Simulation summary

SevenNet-0 (machine-learned potential) predicts that a neutral Li interstitial in LaYNb2O8 [C2] (24-atom cell, from the pure elements) has a formation enthalpy of 0.35 eV.